ZnRuY2C in P4/mmm, #123
functional: MACE-MPA-0 (machine-learned potential)
mean atomic volume: 19.4 Å^3/atom